Simulation summary

SnCdSe2, sheet, on the lattice of SnGeSe2 | GGA-PBE | E_vac − E_CBM 4.12 eV
AsGaIn₂Sb₂ (space group P3m1, No. 156), +2% axial strain in the [1-100] direction | PET-OMat-S (machine-learned potential) | softest optical mode frequency at q = 0 (negative if unstable) 31.79 cm⁻¹